Calculated properties

According to optPBE-vdW, an Au6InSn3(110) slab in Cmc21 (d_slab = 13.9 Å) has a DOS within ~0.2 eV of E_F of 0.373 states/eV per atom.

According to PET-OMat-S (machine-learned potential), a Ba2NiP(11-20) slab in R3m (d_slab = 6.1 Å) has a surface energy per unit area of 0.36 J/m2.

At the PET-OMat-S (machine-learned potential) level, Ta4WMn5 in P4/mmm shows a volume of 14.2 A^3/atom.

At the DFT (PBEsol) level, Mo2InGaO8 in C2 (remark: doubtful: the cell and its end members may not have kept one structure) shows an alloy formation enthalpy from the C2/c parent compounds MoInO4 and MoGaO4 of 44.22 meV atom⁻¹.

According to hybrid DFT (HSE06), HfNb2VC4 in I4/mmm (remark: doubtful: it includes the strain energy of another functional's geometry) has a ΔE_f of -0.66 eV/atom.

At the hybrid DFT (HSE06) level, HfZrGa6 in P4/mmm shows a DOS within ~0.4 eV of E_F of 0.342 states/eV per atom.

At the r²SCAN+rVV10 level, a sheet of CrMnSe4 in P2/m (1 layer) shows an avg. NN distance r_NN of 2.473 Å, a height difference Δz between the highest and lowest atoms of 2.961 Å, an a of 3.465 Å and a b-axis lattice constant of 5.984 Å.

At the DFT (r2SCAN) level, a neutral missing In atom (5-fold site) in Sr2CaPd4In3 in P-4m2 (30 atoms per supercell) shows a mean radial displacement of the defect's first coordination shell (positive outward) of -0.699 Å and a maximum host-atom displacement of 1.528 Å.

At the hybrid DFT (HSE06) level, a neutral Se vacancy (next to 1 Cd and 3 Mg) in MgCd2Zn2Se5 in R3m (40-atom cell, from the pure elements) (remark: doubtful: it includes the strain energy of another functional's geometry) shows a formation energy of 3.71 eV.

At the HISS level, LaPt6Ga4 in P-6m2 shows a DOS within ~0.4 eV of E_F of 0.322 states/eV per atom.

According to optPBE-vdW, a neutral Lu antisite on the Ir site in pyrochlore Lu2Ir2O7 (44 atoms per supercell) has a DOS within ~0.4 eV of E_F of 0.443 states/eV per atom.

At the DFT (r2SCAN) level, a neutral La vacancy (site 1 of 2) in CaLa4Te5 in I4/mmm (50-atom cell) shows a mean radial displacement of the defect's first coordination shell (positive outward) of -0.054 Å and a maximum host-atom displacement of 0.064 Å.